With r²SCAN+D3(BJ), we obtain for a neutral Sn interstitial in HfSn3S6Se2 (P3m1) (36-atom cell) a maximum host-atom displacement of 0.307 Å.

With PBEsol+DMFT, we obtain for a (001) film of NiCuTe (about 12 Å thick (on the ordered crystal's own axes)) a calculated energy gap of 0.00 eV.